Boltzmann equation in PET-MAD, on a structure that the potential relaxed and DFT didn't predicts that InGe2As (R3m) (temperature: 300) has an average κL at 300 K (MLIP, BTE) of 19.92 W/m·K, a MLIP-BTE lattice thermal conductivity κL in the best-conducting direction at 300 K of 20.26 W/m·K, a lowest principal lattice thermal conductivity (LTC) at 300 K from a phonon BTE calculation with a machine learning potential (MLP) of 19.23 W/m·K, a κph anisotropy ratio (max/min, 300 K, MLFF + BTE) of 1.05, an isotropic average of κl at 300 K in the absence of isotopic disorder (MLFF-based Boltzmann transport calculation) of 20.46 W/m·K and a mean frequency-normalised phonon linewidth at 300 K from MLIP-based Boltzmann transport of 0.80 %. HSE06 predicts that Be5PtTe6 (P4_2/mmc, tetragonal) has a computed lowest direct bandgap of 2.59 eV. Boltzmann equation in r2SCAN gives alpha-Ge3N4 a fraction of the phonon thermal conductivity carried by interband tunneling at 300 K (r2SCAN BTE) of 0.87 %, a r2SCAN Boltzmann-transport lattice thermal conductivity anisotropy (highest/lowest direction) at 300 K of 1.53, a lattice thermal conductivity along the least conductive direction at 300 K (r2SCAN) of 38.6 W/m·K, a mean fractional phonon linewidth at T = 300 K from r²SCAN Boltzmann transport calculations of 0.21 % and an isotropic average of the lattice thermal conductivity tensor at 300 K (Boltzmann transport, r2SCAN meta-GGA) of 45.49 W/m·K. r²SCAN predicts that a (31-1) slab of Y3ScSi4O14 (P2, monoclinic) has a specific surface energy of 1.34 J/m2. r²SCAN gives Ba2SiAs4 (I-42d) an atomic volume of 29.1 Å^3/atom. HSE06 gives ReTe2 (P-1, triclinic) a computed lowest direct bandgap of 1.14 eV. r²SCAN predicts that TiTaC2 (P6_3/mmc, hexagonal) has a shear modulus of 151 GPa and a Young's modulus of 386 GPa. DD-r2SCANH with spin-orbit coupling gives Mg2TaN3 (Cmc2_1, orthorhombic) a bandgap difference (lowest direct − fundamental, DD-r2SCANH) of 0.17 eV. r2SCAN+rVV10 gives LiScO2 (Pnma, orthorhombic) a mass density of 3.48 g/cm3, an energy relative to the most stable decomposition products of 33 meV atom⁻¹ and a cohesive energy Ec of 6.14 eV/atom. ensemble Monte Carlo (on r2SCAN's valleys corrected by HSE06) gives ordered Mg0.5Zn0.5S (P-4m2, tetragonal) (bands: hse06, direction: fastest, kelvin: 300, field: 100, length: 50) an electron vd,max of 1.60 10⁷ cm/s, an electric field to reach 90% of the maximum electron drift velocity of 92 kV/cm, a field Ep at the maximum of the electron velocity-field characteristic of 120 kV/cm, a percentage fall in electron velocity from its maximum on doubling the field of 32 %, an electron vd (100 kV/cm) of 1.52 10⁷ cm/s and an average energy per electron in an electric field of 100 kV/cm of 0.141 eV. r2SCAN+U predicts that CsHf2V3O12 (R-3c, rhombohedral) has a net spin moment of 0.00 μB per atom. r2SCANh predicts that delafossite CuAlO2 (R-3m, rhombohedral) has a computed bandgap of 3.17 eV. HSE06 predicts that Ba2MgB3C3O9N3 (R3, rhombohedral) has a ΔHf of -2.00 eV/atom. strained cells' stresses (r2SCAN) predicts that CdSn12Te10S3 (R3, rhombohedral) (temperature: 300, bands: hse06, carriers: holes, doping: 19) has a longitudinal elastic constant supplied to AMSET of 47 GPa. r²SCAN predicts that a (111) slab of Ti4N3 (P2/c, monoclinic) has a specific surface energy of 2.29 J/m2. r²SCAN gives Rh4AgIn5 (R-3m, rhombohedral) a mass density of 10.31 g/cm3, an energy relative to the most stable decomposition products of 22 meV atom⁻¹, a cohesive energy Ec of 4.08 eV/atom and a Fermi-level density of states of 0.30 per eV per atom. r²SCAN gives Ba4Bi2Cd2O10(O2) (P1, triclinic) a net spin moment of 0.00 μB per atom. r²SCAN predicts that SrNi3As3 (Pm-3n, cubic) has an atomic volume of 19.1 Å^3/atom. r2SCAN+rVV10 gives Cs2SnGeTe4 (P2_1/c, monoclinic) a shear modulus of 7 GPa and a Young's modulus of 17 GPa. r2SCAN+rVV10 predicts that Cs2TlAs7 (P212121) (temperature: 300) has a lattice thermal conductivity along the most conductive direction at 300 K (BTE, r2SCAN) of 0.22 W/m·K, a κL (avg., isotopically pure, 300 K, r2SCAN-BTE) of 0.20 W/m·K, a four-phonon contribution to the total scattering rate of heat-carrying phonons at 300 K (BTE, r2SCAN) of 14.8 %, a phonon mean free path at which the normalized cumulative κL reaches 0.5 (BTE with r2SCAN, T = 300 K) of 8.1 nm, a κL along a at 300 K (BTE, r2SCAN) of 0.22 W/m·K and a BTE-calculated b-direction phonon thermal conductivity κph at 300 K in r2SCAN of 0.20 W/m·K. r²SCAN gives Ca6CBi2 (Fm-3m, cubic) (temperature: 300) a r2SCAN BTE lattice thermal conductivity along c at 300 K of 2.19 W/m·K. r²SCAN gives ZnSiF6 (R-3, rhombohedral) an atomic volume of 11.0 Å^3/atom. HSE06+D3 gives cinnabar-type CdTe a computed lowest direct bandgap of 1.23 eV, a mass density of 6.72 g/cm3 and an energy relative to the most stable decomposition products of 57 meV atom⁻¹. As measured, CdTe (F-43m) has a band gap of 1.5 eV (bulk). As measured, CdTe (zincblende, F-43m) has a density of 5.87 g/cm³. r²SCAN predicts that ZnBe2S3 (Imm2, orthorhombic) (temperature: 300) has a lattice thermal conductivity along the most conductive direction at 300 K (BTE, r2SCAN) of 35.29 W/m·K, a κL (avg., isotopically pure, 300 K, r2SCAN-BTE) of 30.60 W/m·K, a four-phonon contribution to the total scattering rate of heat-carrying phonons at 300 K (BTE, r2SCAN) of 5.2 %, a phonon mean free path at which the normalized cumulative κL reaches 0.5 (BTE with r2SCAN, T = 300 K) of 332.2 nm, a κL along a at 300 K (BTE, r2SCAN) of 35.29 W/m·K and a BTE-calculated b-direction phonon thermal conductivity κph at 300 K in r2SCAN of 25.88 W/m·K. r²SCAN gives Hf2TiGeO8 (I-4) a net spin moment of 0.00 μB per atom. PBEsol predicts that Ti2NbN4 (Cmmm, orthorhombic) has a ΔHf of -1.31 eV/atom. PBEsol gives Mo2ReSi (P4_2/mmc, tetragonal) a bulk modulus B of 291 GPa. HSE06 gives Be2B3N7 (P-62m, hexagonal) a computed lowest direct bandgap of 2.23 eV. G₀W₀@PBEsol gives HgNbS2 (P63/mmc) (start: PBEsol) an electron lifetime at 2 eV (G0W0 on PBEsol) of 11.2 fs, an electron IMFP at 2 eV from PBEsol-based G0W0 of 5.6 nm, a τh at 2 eV (G₀W₀, PBEsol starting point) of 3.2 fs, an inelastic mean free path λh for holes at 2 eV from one-shot GW with a PBEsol starting point of 1.1 nm and an electron IMFP at 5 eV from PBEsol-based G0W0 of 0.9 nm. r²SCAN predicts that LiSrPO4 (P31c, trigonal) has an ε∞ of 2.63, a lowest Γ-point optical vibrational wavenumber of 73 1/cm, a highest Γ-point phonon frequency including LO–TO splitting of 1144 1/cm and an average polar-mode frequency ⟨ω⟩ of 201 1/cm. G₀W₀@r2SCAN predicts that Be2AlVO6 (C2, monoclinic) has a computed min. direct gap (G0W0, incl. SOC) of 3.39 eV and a computed Eg,dir − Eg (G0W0+SOC) of 0.00 eV. r²SCAN gives ordered LuI0.5Br2.5 (P4_322, tetragonal) a bulk modulus B of 7 GPa.